Computed values

At the LAK + Boltzmann transport with a constant mean free path level, YNi2P2 (I4/mmm) (r2SCAN structure) (remark: not checked against measurements) shows a transverse orbital magnetoresistance Δρ/ρ (averaged over three axes, with field times mean free path at 100 T nm) of 0.59 %, a transverse orbital magnetoresistance Δρ/ρ (averaged over three axes, with field times mean free path at 1000 T nm) of 17 %, a longitudinal orbital magnetoresistance Δρ/ρ (averaged over three axes, with field times mean free path at 100 T nm) of 0.45 % and a longitudinal orbital magnetoresistance Δρ/ρ (averaged over three axes, with field times mean free path at 1000 T nm) of 13 %.